Calculated properties

crystal	symmetry	case	functional	result	measured
In3Ga2P3Sb2	Imm2	on the lattice of In3Ga2As3Sb2	DFT-HSE06	computed band-gap energy 0.16 eV	-
Cd2MgZn3S6	Pm	-	GLLB-SC	harmonic mean of the directional hole effective masses 0.579 m_e	-
rhombohedral AgMg<sub>4</sub>PdPt<sub>2</sub>	R-3m	-	PET-OMat-S (machine-learned potential)	cell volume per atom 16.5 Å³/atom	-
trigonal AuSbSn	P3m1	-	DFT-PBEsol	density of electronic states g(E) within roughly 0.2 eV on either side of the Fermi level 0.441 states/eV per atom; mean magnitude of the group velocity on the Fermi surface 11.13 10⁵ m/s; modulus of rigidity (Hill average) 18.39 GPa; E<sub>Hill</sub> 50.47 GPa; elastic constant C<sub>11</sub> 83.26 GPa; elastic constant C<sub>12</sub> 48.72 GPa	-
orthorhombic tridymite (O<sub>2</sub>Si)	C222<sub>1</sub>	+0.8% equibiaxial strain in (010)	HSE06+BSE	exciton binding energy (lowest direct state) 1.382 eV; 589 nm refractive index with excitonic contributions included 1.531	unstrained O2Si (amorphous): refractive index 1.46 (infrared); unstrained O2Si (α-quartz, P3121): exciton binding energy 0.6 eV (single crystal, approximate, absorption edge minus first exciton peak)
tetragonal Al<sub>5</sub>CoPt<sub>4</sub>	P4/mmm	-	DFT-HSE06	net magnetization 0.13 Bohr magnetons per atom	-
monoclinic C<sub>3</sub>Ru<sub>2</sub>Ta<sub>2</sub>	C2/m	-	DFT-r2SCAN	average Ru-site bond length (4 nearest neighbors) 2.059 angstrom	-
trigonal AuInPd<sub>2</sub>Sn<sub>4</sub>	P-3m1	-	MACE-MPA-0 (machine-learned potential)	bulk modulus B<sub>0</sub> 68 GPa	-
orthorhombic Re<sub>3</sub>TaTi	Fmm2	ε<sub>biax</sub> = -3.6% in the (001) plane, all other strains zero	mBEEF	density of electronic states g(E) within roughly 0.2 eV on either side of the Fermi level 0.570 states/eV per atom	-
tetragonal BaMg<sub>2</sub>Si<sub>2</sub>Sr	P4mm	uniaxially strained by -2.4% along [100]	DFT (LDA)	cell volume per atom 25.4 Å³/atom	-
trigonal Al<sub>3</sub>F<sub>4</sub>InS<sub>4</sub>	P3m1	-	SevenNet-0+D3(BJ) (machine-learned potential)	elastic constant C<sub>44</sub> 5.67 GPa; VRH Poisson's ratio 0.316	-
CuGa2PS2	I-4m2	-	DFT (LDA)	elastic constant C<sub>13</sub> 72.84 GPa; elastic constant C<sub>33</sub> 131.1 GPa; elastic constant C<sub>44</sub> 57.84 GPa; VRH Poisson's ratio 0.293; longitudinal wave speed c<sub>L</sub> in a polycrystal 5.834 km s⁻¹; v<sub>t</sub> (polycrystal) 3.156 km s⁻¹	-